Simulation summary

| Formula | System | Functional | Remark | Infrared intensity (per cell, field normal to the surface) [km/mol] |
|---|---|---|---|---|
| α-cristobalite SiO2(101) with 4.9 single silanols per nm² | band of the C-H stretch of CH bonded to two O (one mode per cell) at the reacting site after the step O-Ru(C5H5)* + HCOOH → O-Ru(O2CH)* + CpH (earlier: RuCp2 binds at O-H and loses Cp as CpH), 1.6 nm² cell | PBEsol | not checked against measurements; the product may have lower forms | 3.8 |